{"compound": "RbCrGeSe3", "space_group": "P2_1/m", "method": "r2SCAN+rVV10", "E_above_hull [meV/atom]": 21, "cohesive energy [eV/atom]": 3.65, "mass per unit volume [g/cc]": 4.73}